1. amorphous Ta2O5, Te on Ta's site, mean over sites: hybrid DFT (HSE06) (remark: this method missed its lab check; a learned potential made the glass) vertical defect level above Ev, charge state -1 to 0 0.58 eV, vertical CTL (-1 → 0) depth from the CBM 4.31 eV
2. a-O₆₆.₆₇Sn₃₃.₃₃, Clᵢ defect, mean across sites, Fermi energy at the valence band edge, with molecular Cl₂ as the reference state: hybrid DFT (HSE06) (remark: this method failed its lab check; a learned potential made the glass) formation energy for q = +1 0.04 eV, formation energy for q = 0 2.45 eV, formation energy for q = -1 4.18 eV
3. amorphous Si51B25Zr24 oxynitride with 24% N: r²SCAN+rVV10 (remark: a learned potential made the glass) optical relative permittivity ε_opt 3.13, static dielectric constant 8.23
4. amorphous Zr60Nb40 oxide: r²SCAN+rVV10 (remark: a learned potential made the glass) mean Z*_Nb 6.06 e, mean Z*_O -2.58 e, mean Z*_Zr 5.43 e